Computed values

Calculations on oxide argyrodite Li6O(PO4)Br (ion: Li, by: vacancy, directions: 1) with r2SCAN (on a learned potential's structures, which DFT didn't relax again where its forces were small, with any size correction from that potential's own relaxations) yield an E_m(V_Li) along the lowest-barrier path of 0.37 eV.